DFT results

Task: estimate the hybrid DFT (HSE06) result for the (10-14) facet of lithium hexafluoroniobate (LiNbF6) in R-3 (a half layer of F termination above a half layer of F and LiNbF2, from the bulk band edges).
Answer: electron affinity 4.39 eV